tetragonal ordered In0.2Ga0.4Al0.4As (I-4m2, #119), ε_[110] = -3%, uniaxial | MGGAC | computed energy gap: 1.82 eV
trigonal ordered Mg0.25Zn0.75Se (P3m1, #156) | r2SCAN meta-GGA | volume per atom: 23.6 A^3/atom
orthorhombic ordered CsCuClI0.5Br0.5 (Amm2, #38) | AM05 | electron band mass: 0.31 m_0
tetragonal NdFe2Si2 (I4/mmm, #139) | GGA-PBEsol | electronic DOS in a window of about ±0.2 eV centered on the Fermi energy: 1.879 states/eV per atom | spin polarization near the Fermi level: 70.28 % | highest spin moment of any atom: 3.074 μB